First-principles data

With DFT (PBEsol), we obtain for HfWO5 in C2, No. 5 a volume of 12.1 Å³/atom.